Simulation summary

Compound & Symmetry & Functional & Remark & Mixing energy relative to BiIn₃S₆ and SbIn₃S₆ in the P21/m structure [meV atom⁻¹] \\
\hline
BiSbIn₆S₁₂ & Pm, No. 6 & revTPSS & doubtful: it includes the strain energy of another functional's geometry & -0.317 \\